Calculated properties

## Zn2Ca3BaN2Sb2 [Pm, No. 6]
SCAN results
remark: doubtful: it includes the strain energy of another functional's geometry
energy of mixing from Ca2ZnNSb and Ba2ZnNSb in the P21/m structure: 12.48 meV/atom